Within r²SCAN, an O atom (bonded to 2 In and 1 Ga; to 3 In and 1 Ga without the defect; 2.53 Å from the defect) at interstitial H (charge -1; as H on metal; nearest metals In at 1.7 Å, In at 2.3 Å, Ga at 3.0 Å, In at 3.1 Å and Ga at 3.1 Å) in non-crystalline In-Ga oxide of metal composition In:Ga = 1:2 (remark: not checked against measurements; a learned potential made the glass; usually not the lowest form at this charge; without the cell's charged background, about 0.2 eV higher per unit of positive charge; with the core hole its sign may differ) is found to have an O 1s binding energy shift in the initial-state approximation, relative to the O mean in the pristine film of -0.28 eV and a ΔE$_{B}$(O 1s, initial state) with respect to the same site in the defect-free cell of -0.35 eV.

An O atom (bonded to 2 In, 1 Ga and 1 Zn; 2.87 Å from the defect) at interstitial H (charge +1; as a hydroxyl; nearest metals Ga at 2.3 Å, Ga at 2.6 Å, In at 2.7 Å, Ga at 2.8 Å and In at 3.0 Å) in non-crystalline In–Ga–Zn oxide with [In]:[Ga]:[Zn] = 1:2:1 was studied in r²SCAN (remark: not checked against measurements; a learned potential made the glass; without the cell's charged background, about 0.2 eV higher per unit of positive charge; with the core hole its sign may differ), where its O 1s binding energy shift in the initial-state approximation, relative to the O mean in the pristine film equals 0.01 eV and its ΔE$_{B}$(O 1s, initial state) with respect to the same site in the defect-free cell equals 0.19 eV.

Within r²SCAN, an O atom (bonded to 3 Ga; 3.69 Å from the defect) at interstitial H (charge -1; as a hydroxyl; nearest metals Ga at 2.5 Å, Ga at 2.5 Å, Ga at 2.7 Å, Ga at 2.9 Å and Ga at 3.1 Å) in a-Ga$_{2}$O$_{3}$ (remark: not checked against measurements; a learned potential made the glass; metals trap two of the electrons; without the cell's charged background, about 0.2 eV higher per unit of positive charge; with the core hole its sign may differ) is found to have an O 1s binding energy shift in the initial-state approximation, relative to the O mean in the pristine film of 0.46 eV and a ΔE$_{B}$(O 1s, initial state) with respect to the same site in the defect-free cell of 0.17 eV.

Within r²SCAN, an O atom (bonded to 2 In and 1 Ga; 3.96 Å from the defect) at interstitial H (charge -1; as a hydroxyl; nearest metals Ga at 2.4 Å, In at 2.7 Å, Ga at 2.8 Å, Ga at 3.0 Å and Ga at 3.0 Å) in amorphous In-Ga-Zn oxide (In:Ga:Zn = 3:2:1) (remark: not checked against measurements; a learned potential made the glass; metals trap two of the electrons, and in HSE06 such forms are almost never as stable as charge +1; without the cell's charged background, about 0.2 eV higher per unit of positive charge; with the core hole its sign may differ) is found to have an O 1s binding energy shift in the initial-state approximation, relative to the O mean in the pristine film of -0.41 eV and a ΔE$_{B}$(O 1s, initial state) with respect to the same site in the defect-free cell of 0.40 eV.

Within r²SCAN, an O atom (bonded to 1 In and 2 Ga; 2.65 Å from the defect) at an O vacancy holding one H (charge -1; as H on metal; the missing O was bonded to 1 In and 2 Ga; nearest metals Ga at 1.7 Å, In at 1.8 Å, Ga at 2.1 Å, Ga at 3.0 Å and Ga at 3.5 Å) in amorphous In-Ga-Zn oxide (In:Ga:Zn = 2:3:1) (remark: not checked against measurements; a learned potential made the glass; the structure isn't a minimum in HSE06; metals trap two of the electrons, and in HSE06 such forms are almost never as stable as charge +1; includes a lasting rearrangement of the glass; without the cell's charged background, about 0.2 eV higher per unit of positive charge; with the core hole its sign may differ) is found to have an O 1s binding energy shift in the initial-state approximation, relative to the O mean in the pristine film of 0.32 eV and a ΔE$_{B}$(O 1s, initial state) with respect to the same site in the defect-free cell of 0.35 eV.

Within r²SCAN, an O atom (bonded to 1 Ga and 2 Zn; to 1 Ga and 3 Zn without the defect; 1.98 Å from the defect) at interstitial H (charge -1; as a hydroxyl; nearest metals Zn at 2.5 Å, Ga at 2.5 Å, Zn at 2.6 Å, Zn at 2.7 Å and Zn at 3.0 Å) in amorphous Ga-Zn oxide (Ga:Zn = 1:2) (remark: not checked against measurements; a learned potential made the glass; metals trap two of the electrons, and in HSE06 such forms are almost never as stable as charge +1; includes a lasting rearrangement of the glass; without the cell's charged background, about 0.2 eV higher per unit of positive charge; with the core hole its sign may differ) is found to have an O 1s binding energy shift in the initial-state approximation, relative to the O mean in the pristine film of 0.09 eV and a ΔE$_{B}$(O 1s, initial state) with respect to the same site in the defect-free cell of -0.05 eV.

Within r²SCAN, an O atom (bonded to 3 In and 1 Zn; 3.31 Å from the defect) at interstitial H (charge -1; as a hydroxyl; nearest metals Zn at 2.4 Å, In at 2.6 Å, In at 2.6 Å, In at 2.7 Å and In at 2.9 Å) in amorphous In-Zn oxide (In:Zn = 5:1) (remark: not checked against measurements; a learned potential made the glass; metals trap two of the electrons, and in HSE06 such forms are almost never as stable as charge +1; includes a lasting rearrangement of the glass; without the cell's charged background, about 0.2 eV higher per unit of positive charge; with the core hole its sign may differ) is found to have an O 1s binding energy shift in the initial-state approximation, relative to the O mean in the pristine film of 0.03 eV and a ΔE$_{B}$(O 1s, initial state) with respect to the same site in the defect-free cell of -0.13 eV.

An O atom (bonded to 1 In and 2 Ga; 2.65 Å from the defect) at interstitial H (charge -1; as H on metal; nearest metals Ga at 1.8 Å, In at 1.9 Å, Ga at 2.8 Å, Ga at 3.0 Å and Zn at 3.2 Å) in non-crystalline In–Ga–Zn oxide with [In]:[Ga]:[Zn] = 1:4:1 was studied in r²SCAN (remark: not checked against measurements; a learned potential made the glass; usually not the lowest form at this charge; without the cell's charged background, about 0.2 eV higher per unit of positive charge; with the core hole its sign may differ), where its O 1s binding energy shift in the initial-state approximation, relative to the O mean in the pristine film equals 0.19 eV and its ΔE$_{B}$(O 1s, initial state) with respect to the same site in the defect-free cell equals -0.34 eV.

Within r²SCAN, an O atom (bonded to 2 Ga and 2 Zn; 2.51 Å from the defect) at an O vacancy holding one H (charge -1; as H on metal; the missing O was bonded to 1 In, 1 Ga and 1 Zn; nearest metals Zn at 1.7 Å, Ga at 1.7 Å, In at 2.3 Å, In at 2.8 Å and Zn at 3.2 Å) in non-crystalline In–Ga–Zn oxide with [In]:[Ga]:[Zn] = 2:1:3 (remark: not checked against measurements; a learned potential made the glass; it may ionize in a larger cell; metals trap two of the electrons, and in HSE06 such forms are almost never as stable as charge +1; without the cell's charged background, about 0.2 eV higher per unit of positive charge; with the core hole its sign may differ) is found to have an O 1s binding energy shift in the initial-state approximation, relative to the O mean in the pristine film of -0.23 eV and a ΔE$_{B}$(O 1s, initial state) with respect to the same site in the defect-free cell of -0.28 eV.

An O atom (bonded to 4 In; 2.70 Å from the defect) at interstitial H (charge -1; as H on metal; nearest metals In at 1.9 Å, In at 2.1 Å, In at 2.9 Å, In at 3.3 Å and In at 3.4 Å) in a-In$_{2}$O$_{3}$ was studied in r²SCAN (remark: not checked against measurements; a learned potential made the glass; usually not the lowest form at this charge; without the cell's charged background, about 0.2 eV higher per unit of positive charge; with the core hole its sign may differ), where its O 1s binding energy shift in the initial-state approximation, relative to the O mean in the pristine film equals -0.14 eV and its ΔE$_{B}$(O 1s, initial state) with respect to the same site in the defect-free cell equals -0.13 eV.